Calculated properties

cubic AgPdAu₂ (No. 225) by r²SCAN → computed E_gap 0.00 eV
orthorhombic Al₄CuNiRh₂ (No. 38), at 10 GPa by r2SCAN-L → computed E_gap 0.00 eV